* beta-SnS (space group Cmcm): rev-vdW-DF2 formation energy per atom -0.59 eV per atom [experimental value: SnS (Pnma): formation enthalpy -100 kJ/mol (298 K)]
* CdTiBi2 (space group R3m): LAK (remark: doubtful: it includes the strain energy of another functional's geometry) formation energy per atom 0.35 eV per atom